{"formula": "Cu2Mn3O8(110) surface", "sg": "C2/m, No. 12", "case": "outermost layer O, subsurface O and Cu, from the bulk band edges", "xc": "HSE06", "electron affinity (EA) [eV]": 5.14}
{"formula": "BaZnPF(101) surface", "sg": "P4/nmm, No. 129", "case": "outermost layer Ba, subsurface ZnF, from the bulk band edges", "xc": "r²SCAN", "electron affinity (EA) [eV]": 1.72}
{"formula": "KHoW2O8", "sg": "C2/c", "case": "(001) surface, ending in O over O and O, from the bulk band edges", "xc": "HSE06", "remark": "4f levels left out", "electron affinity (EA) [eV]": 3.45}
{"formula": "BaZnOS(100) surface", "sg": "Cmcm, No. 63", "case": "outermost layer BaZnOS, subsurface BaZnOS, from the bulk band edges", "xc": "HSE06", "electron affinity (EA) [eV]": 1.55}